Simulation summary

Task: estimate the r2SCAN meta-GGA result for an O atom (bonded to 1 Ga and 2 Zn; to 2 Ga and 2 Zn without the defect; 2.13 Å from the defect) at an O vacancy (charge 0; the missing O was bonded to 2 In, 1 Ga and 1 Zn; nearest metals Zn at 1.5 Å, In at 1.9 Å, Ga at 2.1 Å, In at 3.0 Å and Ga at 3.6 Å) in amorphous InGaZnO<sub>4</sub> quenched at 3 K/ps (remark: not checked against measurements; a learned potential made the glass; includes a lasting rearrangement of the glass; with the core hole its sign may differ).
Answer: initial-state O 1s binding energy relative to the average for oxygen in the defect-free film -0.10 eV and defect-induced initial-state shift in the O 1s binding energy of the same atom -0.14 eV